DFT results

r²SCAN+U run on CeTl2CsCl6 in P21/c finished: site moments (Ce) = 0.99 μB
r²SCAN+U+rVV10 run on VRhTlCl6 in P312 finished: site moments (Rh) = 0.08 μB, site moments (V) = 2.43 μB
r²SCAN run on Ni7Rh2Cu2 in P-1 finished: site moments (Rh) = 0.73 μB, site moments (Cu) = 0.07 μB
r²SCAN+rVV10 run on PaSc2Rb2Se6 in C2/m finished: site moments (Pa) = 0.95 μB
r²SCAN run on Pt5Ru4V4 in I4/m finished: site moments (V) = 1.02 μB, site moments (Ru) = -0.40 μB
r²SCAN run on Ru2Gd5 in C2/c finished: site moments (Ru) = -0.41 μB
r²SCAN+U run on PuO6S in P21/c finished: site moments (Pu) = 1.63 μB
r²SCAN run on GaIrCo2 in F-43m finished: site moments (Ir) = 0.39 μB, site moments (Ga) = -0.03 μB